Computed values

Task: estimate the RPA@r²SCAN result for Ir5Pt (Cmmm, no. 65).
Answer: formation energy from the elements 0.03 eV/atom